Computed values

* cubic perovskite cesium tin bromide, (001) biaxial strain, ε = +1.6%: PBE+D3(BJ) calculated band-gap energy 0.42 eV
* HfFe6Ge6-type LuMn₆Sn₆: DFT (PBE) net spin moment 0.99 μB per atom